Computed values

ordered Ge$_{0.125}$Si$_{0.875}$ in No. 215 was studied in derived from HSE06 and from an estimate of the branch point (r²SCAN), where its shifted BPE referenced to the bottom of the conduction band equals -0.832 eV.

ordered PbTe$_{0.5}$Se$_{0.5}$ in No. 166 was studied in derived from HSE06 and from an estimate of the branch point (r²SCAN+rVV10), where its shifted BPE referenced to the bottom of the conduction band equals -0.658 eV.

Within derived from HSE06 and from an estimate of the branch point (r²SCAN), Mg2Si2AsP3 in C2 is found to have a shifted BPE referenced to the bottom of the conduction band of -1.037 eV.

Within derived from HSE06 and from an estimate of the branch point (r²SCAN+rVV10), CaIn2P2 in P63/mmc is found to have a shifted BPE referenced to the bottom of the conduction band of -1.354 eV.

Ba$_{2}$GeTe$_{2}$Se$_{2}$ in No. 11 was studied in derived from HSE06 and from an estimate of the branch point (r²SCAN+rVV10), where its shifted BPE referenced to the bottom of the conduction band equals -0.585 eV.

Within derived from HSE06 and from an estimate of the branch point (r²SCAN), NaCl-type magnesium selenide is found to have a shifted BPE referenced to the bottom of the conduction band of -0.915 eV.

ordered Mg$_{0.2}$Zn$_{0.8}$Se in No. 156 was studied in derived from HSE06 and from an estimate of the branch point (r²SCAN), where its shifted BPE referenced to the bottom of the conduction band equals -0.947 eV.

Within derived from HSE06 and from an estimate of the branch point (r²SCAN), lead sesquioxide (Pb$_{2}$O$_{3}$) in No. 14 is found to have a shifted BPE referenced to the bottom of the conduction band of -0.343 eV.

Within derived from HSE06 and from an estimate of the branch point (r²SCAN+rVV10), In2SbP in I-42d is found to have a shifted BPE referenced to the bottom of the conduction band of -0.391 eV.

Within derived from HSE06 and from an estimate of the branch point (r²SCAN+rVV10), SrGeSe$_{2}$ in No. 62 is found to have a shifted BPE referenced to the bottom of the conduction band of -1.033 eV.

Within derived from HSE06 and from an estimate of the branch point (r²SCAN+rVV10), In$_{2}$AlN$_{3}$ in No. 36 is found to have a shifted BPE referenced to the bottom of the conduction band of 0.136 eV.